transition-state theory on r2SCAN+rVV10 (no better than guessing on published processes) gives the initial uptake of MoCl5 after the inhibitor benzenethiol (100 Pa; a layer with a one-molecule gap in each cell wherever it stays) on clean Mo(110) vs. amorphous SiO2 with 4.1 OH/nm² (precursor gas at 10 Pa) (remark: this method missed its lab check on sticking probabilities; first steps on ideal surfaces, not a film's selectivity; one patch of a glass that a learned potential made; the slab has a lower form; this approach missed its lab check on selectivity; uptake on Mo(110) may be too high; uptake on SiO2 may be too low) an orders of magnitude by which uptake on Mo(110) is faster than on SiO2 at 250 °C of 1.0, an orders of magnitude by which uptake on Mo(110) is faster than on SiO2 at 400 °C of 1.8 and an orders of magnitude by which uptake on Mo(110) is faster than on SiO2 at 550 °C of 2.2.